First-principles data

r2SCAN+rVV10 run on orthorhombic GeS (100)/orthorhombic AlTaO₄ (001) junction finished: work of separation W_sep = 0.34 J/m², minimum distance across the interface d_min = 2.92 Å, interface dipole Δ = 0.06 eV
r2SCAN with HSE06 band edges run on RhSi/AlAs (001) contact (remark: this method failed a lab check: a barrier's change between two contacts on one III–V crystal; this method failed a lab check: a barrier's change between two nitrides or other such compounds on Si or Ge) finished: electron Schottky barrier = 0.90 eV, hole Schottky barrier = 1.09 eV